rhombohedral CoLaO3 [R-3c]; r²SCAN+U; number of 5d electrons per lanthanum atom in filled states: 1.1; mean energy of the filled lanthanum 5d states measured from the valence band edge: -2.72 eV; number of 4f electrons per lanthanum atom in filled states: 0.2; mean energy of the filled lanthanum 4f states measured from the valence band edge: -1.80 eV; number of 3d electrons per cobalt atom in filled states: 7.0; mean energy of the filled cobalt 3d states measured from the valence band edge: -2.74 eV
K4H2S [I41/amd]; r²SCAN+rVV10; number of 3p electrons per potassium atom in filled states: 6.0; mean energy of the filled potassium 3p states measured from the valence band edge: -13.14 eV; number of 1s electrons per hydrogen atom in filled states: 1.6; mean energy of the filled hydrogen 1s states measured from the valence band edge: -0.64 eV; number of 3p electrons per sulfur atom in filled states: 5.4; mean energy of the filled sulfur 3p states measured from the valence band edge: -0.14 eV
orthorhombic Al9Cu4La11 [Cmmm]; r²SCAN; number of 5d electrons per lanthanum atom in filled states: 2.3; mean energy of the filled lanthanum 5d states measured from the Fermi level: -1.93 eV; number of 4f electrons per lanthanum atom in filled states: 0.2; mean energy of the filled lanthanum 4f states measured from the Fermi level: -1.21 eV; number of 3d electrons per copper atom in filled states: 9.6; mean energy of the filled copper 3d states measured from the Fermi level: -3.44 eV
monoclinic Ga8Zn2Ag [C2/m]; r²SCAN; number of 4p electrons per gallium atom in filled states: 2.1; mean energy of the filled gallium 4p states measured from the Fermi level: -3.84 eV